## tetragonal ZnNi(CN)<sub>4</sub> in P4<sub>2</sub>/mcm
r2SCAN results
electron polaron mass: 4.1 m_e

## Ca2Mg3Ir2 in C2/m
r2SCAN results
quadrupole coupling size (Ir): 290 MHz
highest NQR line (Ir): 165 MHz